With r²SCAN, we obtain for La<sub>2</sub>InSn<sub>2</sub> [P4/mbm] an average QTAIM charge of La of 1.36 e, an average QTAIM charge of In of -0.45 e and an average QTAIM charge of Sn of -1.13 e.
With r2SCAN+rVV10, we obtain for Au2Cl6Ru [C2/c, monoclinic] a magnetic moment of 0.2 Bohr magnetons per atom.
With r²SCAN, we obtain for CdCm6Si2S14 [P3] an absolute local spin moment on curium including SOC of 6.56 μB.
With r²SCAN, we obtain for RbNaPbO3 [C2/c] a formation enthalpy of -1.4 eV atom⁻¹.
With r²SCAN, we obtain for Ba<sub>2</sub>PdPt<sub>4</sub>Ga<sub>3</sub> [P-4m2] a bandwidth of hyperbolic dispersion of 0.00 eV and a mean imaginary part of the interband dielectric function from 800 to 2500 nm of 37.
Calculations on KBi3O4Cl2 [Amm2] with r2SCAN shifted to the HSE06 gap+SOC yield a photon energy hν at the 1 per micron onset of direct absorption of 3.42 eV, a computed onset energy in excess of the band gap E<sub>g</sub> of 0.27 eV, a photon energy hν at the 10 per micron onset of direct absorption of 4.15 eV, a direct absorption coefficient at 589 nm of 0.00 per μm and a maximum theoretical PV efficiency for a 0.5-micrometer-thick absorber (direct absorption only) of 1.4 %.
Calculations on CeAcSbO<sub>2</sub> [I4mm] with r²SCAN yield an average QTAIM charge of Ce of 2.03 e, an average QTAIM charge of Ac of 2.07 e, an average QTAIM charge of Sb of -1.37 e and an average QTAIM charge of O of -1.37 e.
With HSE, we obtain for PbPmInBr<sub>6</sub> [P-31c] (remark: 4f levels left out) a computed E<sub>g</sub> (direct) of 3.78 eV.
With r²SCAN, we obtain for TiNi<sub>9</sub>Zn<sub>2</sub> [P4/mmm] a cell volume per atom of 11 A^3/atom.
Calculations on Cu<sub>5</sub>GeP [P4/mmm] with r²SCAN yield a lightness (L*) of 66, a CIELAB a* of 9, a b* of -9 and a chroma (C*<sub>ab</sub>) of 12.
Calculations on Nb4GaC2 [Cmcm] with r²SCAN yield a C11 of 343 GPa, a C12 of 178 GPa, a C13 of 159 GPa, a C22 of 299 GPa, a C23 of 181 GPa and a C33 of 341 GPa.
Calculations on Sc3Mo2Ge4 [Pnma] with r²SCAN yield a germanium 4p occupation number per atom of 3.0 and an occupied Ge 4p band centre relative to E<sub>F</sub> of -3.25 eV.
Calculations on La<sub>2</sub>Ag<sub>2</sub>In<sub>3</sub> [Cmcm] with r²SCAN yield an unscreened plasma frequency of 2.61 eV, a r.m.s. Fermi speed of 2.85 ×10⁵ m/s, an electrical resistivity times electron MFP of 23.0 ×10⁻¹⁶ Ω m², a lowest free-carrier plasma energy of 2.24 eV, a Drude plasma energy (maximum over directions) of 3.03 eV and a ρλ along the most favorable axis of 18.5 ×10⁻¹⁶ Ω m².
Calculations on Sc<sub>2</sub>Ag [I4/mmm] with r²SCAN yield a Re ε<sub>r</sub> at 633 nm wavelength of -0.62 and an ε″(633 nm) of 16.
With r²SCAN, we obtain for Y<sub>2</sub>MgCo [P4/mmm] a mean imaginary part of the interband dielectric function from 800 to 2500 nm of 33.
Calculations on CdMnTeO6 [P-31c] with r2SCAN+U shifted to the HSE06 gap yield a refractive index n (λ → ∞) of 2.12, an electronic dielectric constant of 4.50, a n at 589 nm of 2.20, a long-wavelength Δn of 0.157, a 589 nm birefringence of 0.183 and an Abbe number of 19.
Calculations on SrMg2Rh2B [P4/mmm] with r²SCAN yield a mean Bader basin volume V<sub>Bader</sub> of Sr of 21.2 Å3, a mean Bader basin volume V<sub>Bader</sub> of Mg of 10.3 Å3, a mean Bader basin volume V<sub>Bader</sub> of Rh of 26.3 Å3 and a mean Bader basin volume V<sub>Bader</sub> of B of 10.7 Å3.
Calculations on CaPd2Ge [Pnma] with r²SCAN yield an average QTAIM charge of Ca of 1.40 e, an average QTAIM charge of Pd of -0.66 e and an average QTAIM charge of Ge of -0.09 e.
With r²SCAN, we obtain for BaZn<sub>3</sub> [Pmmn] an average QTAIM charge of Ba of 1.14 e and an average QTAIM charge of Zn of -0.38 e.
With r²SCAN, we obtain for CsBaPO<sub>4</sub> [P2<sub>1</sub>/m] an oxygen 2p occupation number per atom of 5.2 and a VBM-referenced center of mass of the occupied O 2p partial DOS of -1.93 eV.
With r2SCAN+U+rVV10, we obtain for KCo2ScCl8 [C2/m] a Co NQCC (absolute value) of 16.9 MHz, a highest-frequency Co NQR line of 3.62 MHz, a main component V<sub>zz</sub> of the EFG tensor at Sc of -1.15 ×10²¹ V/m², a η of the EFG at Sc of 0.17, a Sc NQCC (absolute value) of 6.09 MHz and a highest-frequency Sc NQR line of 1.30 MHz.
Calculations on Hf3ZrPt4 [Pm] with r²SCAN yield a mean Bader basin volume V<sub>Bader</sub> of Hf of 13.3 Å3, a mean Bader basin volume V<sub>Bader</sub> of Zr of 13.3 Å3 and a mean Bader basin volume V<sub>Bader</sub> of Pt of 24.2 Å3.
Calculations on lukechangite Na<sub>3</sub>Ce<sub>2</sub>(CO<sub>3</sub>)<sub>4</sub>F with HSE yield a computed E<sub>g</sub> (direct) of 4.62 eV.
Calculations on the 121Sb Mössbauer spectrum of Nb<sub>4</sub>C<sub>2</sub>SbP [P-6m2] with r²SCAN yield an isomer shift at Sb nuclei (InSb standard) of 0.60 mm/s, an eQV_zz(Sb) of 7.31 mm/s, a main component V<sub>zz</sub> of the EFG tensor at Sb of -16.7 ×10²¹ V/m² and a η of the EFG at Sb of 0.00.
Calculations on Ti<sub>6</sub>CuGa<sub>2</sub> [P-62m] with r²SCAN yield an unscreened plasma frequency of 1.91 eV, a r.m.s. Fermi speed of 1.78 ×10⁵ m/s, an electrical resistivity times electron MFP of 26.2 ×10⁻¹⁶ Ω m², a lowest free-carrier plasma energy of 1.20 eV, a Drude plasma energy (maximum over directions) of 2.83 eV and a ρλ along the most favorable axis of 12.9 ×10⁻¹⁶ Ω m².
Calculations on C<sub>13</sub>H<sub>13</sub>F<sub>3</sub>N<sub>2</sub>O<sub>4</sub>S [P-1] with r2SCAN+rVV10 yield a carbon 2p occupation number per atom of 2.7, a VBM-referenced center of mass of the occupied C 2p partial DOS of -4.62 eV, a hydrogen 1s occupation number per atom of 0.7, a VBM-referenced center of mass of the occupied H 1s partial DOS of -5.09 eV, an oxygen 2p occupation number per atom of 4.8 and a VBM-referenced center of mass of the occupied O 2p partial DOS of -2.65 eV.
Calculations on MgIn<sub>3</sub>Bi<sub>2</sub> [I4<sub>1</sub>/amd] with r2SCAN+rVV10 yield a mean Bader basin volume V<sub>Bader</sub> of Mg of 8.4 Å3, a mean Bader basin volume V<sub>Bader</sub> of In of 27.7 Å3 and a mean Bader basin volume V<sub>Bader</sub> of Bi of 38.5 Å3.
Calculations on InPSeS<sub>3</sub> [P1] with r2SCAN+rVV10 yield a formation enthalpy of -0.5 eV atom⁻¹.
Calculations on Sr<sub>2</sub>NiPt<sub>3</sub>Al<sub>4</sub> [P-4m2] with r²SCAN yield a main component V<sub>zz</sub> of the EFG tensor at Sr of 2.12 ×10²¹ V/m², a η of the EFG at Sr of 0.43, a Sr NQCC (absolute value) of 15.6 MHz, a highest-frequency Sr NQR line of 2.57 MHz, a main component V<sub>zz</sub> of the EFG tensor at Ni of 2.60 ×10²¹ V/m² and a η of the EFG at Ni of 0.00.
Calculations on Al4Ga4Mn4Y [I4/mmm, tetragonal] with r²SCAN yield a main component V<sub>zz</sub> of the EFG tensor at Y of 4.70 ×10²¹ V/m², a η of the EFG at Y of 0.00, a main component V<sub>zz</sub> of the EFG tensor at Mn of -5.22 ×10²¹ V/m², a η of the EFG at Mn of 0.21, a Mn NQCC (absolute value) of 41.6 MHz and a highest-frequency Mn NQR line of 12.4 MHz.
Calculations on TlCeNbO5 [C2/c] with r2SCAN shifted to the HSE06 gap yield a refractive index n (λ → ∞) of 2.04, an electronic dielectric constant of 4.15, a n at 589 nm of 2.10, a long-wavelength Δn of 0.122, a 589 nm birefringence of 0.140 and an Abbe number of 22.
Calculations on SrZn(OH)4·H2O [P-1] with r2SCAN+SOC yield a spin splitting ΔE<sub>VB</sub> of 0.00 meV, a valence-band spin-splitting strength α<sub>v</sub> of 0.00 eV Å, a conduction-electron spin splitting of 0.00 meV and a spin-splitting coefficient α for conduction electrons of 0.00 eV Å.